Simulation summary

With optB86b-vdW, we obtain for hcp Os a compression modulus of 421 GPa. Measurements on it find a bulk modulus of 400 GPa (hcp, approximate value).
Calculations on KTiPBr (R3m) with GGA-PBEsol yield a mean atomic volume of 23.4 Å^3/atom.